Computed values

[RPBE] diffusion of the Si self-interstitial along the metastable form of the coincidence interface of Si-terminated NiSi2(111) with N-terminated TiN(111), 7:12 supercell match, relative rotation 10.9°, with the strain (-2.8% and -2.8%) applied to TiN (remark: the same calculation in r2SCAN missed its lab check; an idealized interface; the defect's lowest form includes an antisite, and might come apart; the clean interface may be only metastable): segregation energy from the same defect in bulk NiSi2 (negative if bound) = -3.51 eV
[RPBE] diffusion of the Ni self-interstitial along the Σ5 (310)[001] symmetric tilt grain boundary in fluorite NiSi2 (remark: not checked against measurements; the defect's lowest form includes an antisite, and might come apart): segregation energy from the same defect in bulk NiSi2 (negative if bound) = -1.54 eV